compound & symmetry & case & method & CBM effective mass [m0] \\
\hline
C14H8S2 & P21/c & at 4 GPa & r²SCAN+D4 & 1.47 \\
SrCaBi4O8 & Cm & - & rev-vdW-DF2 & 0.47 \\
CuBSeS & P-4 & - & DFT-PBEsol & 0.48 \\
AlNaSiSe4 & I-4, #82 & same cell size and shape as AgAlSiSe4 & DFT (r2SCAN) & 0.66 \\